MgAcGeBr (R-3m, no. 166) by r²SCAN+D3(BJ) -> lattice constant a 4.553 Å, lattice constant c 40.99 Å, density 5.469 g/cm³, mean distance to the nearest neighbour 2.963 Å, shortest distance from Mg to its first shell of neighbours 2.756 Å, longest distance from Mg to its first shell of neighbours 2.786 Å